Simulation summary

Al3CO2 (space group R-3m) was studied in r2SCAN+rVV10, where its energy of formation equals -1.66 eV/atom.
Ta7C (space group C2/m) was studied in DFT (r2SCAN), where its energy of formation equals -0.19 eV/atom.
Within hybrid DFT (HSE06), Cu3YO3 (space group P2/c) is found to have an energy of formation of -1.63 eV/atom.
Within r2SCAN+rVV10, Rh2CoSb3 (space group Pnma) (no spin) is found to have an energy of formation of -0.34 eV/atom.
Within DFT (r2SCAN), IrNi2Fe2 (space group P42/mnm) is found to have an energy of formation of -0.11 eV/atom.
Mg2MnRuN4 (space group C2221) was studied in DFT (r2SCAN), where its energy of formation equals -0.56 eV/atom.
MoBa3OSe4 (space group P-1) was studied in DFT (r2SCAN), where its energy of formation equals -2.00 eV/atom.
Cu5La12Si3BSe12S16 (space group P1) was studied in rev-vdW-DF2, where its energy of formation equals -1.56 eV/atom.
MgAg2O2 (space group P41212) was studied in DFT (r2SCAN), where its energy of formation equals -1.24 eV/atom.
Within DFT-PBEsol, FeB-type titanium monosilicide is found to have an energy of formation of -0.85 eV/atom. Experiment gives TiSi (Pnma) a formation enthalpy of -39.2 kcal/mol (298 K).
Within DFT (r2SCAN), Ge2NbO6 (space group R-3m) is found to have an energy of formation of -1.88 eV/atom.
Within DFT (r2SCAN), IrLuO4 (space group Pnnm) is found to have an energy of formation of -2.07 eV/atom.
Within DFT (r2SCAN), Ta2WSi (space group P42/nbc) is found to have an energy of formation of -0.38 eV/atom.
Fe10Zn6S21 (space group Cm) was studied in DFT (r2SCAN), where its energy of formation equals -0.56 eV/atom.
TiSbO2 (space group C2221) was studied in r2SCAN+U+rVV10, where its energy of formation equals -2.42 eV/atom.
Within r2SCAN+U, Mn2SiTeF6 (space group C2) is found to have an energy of formation of -2.65 eV/atom.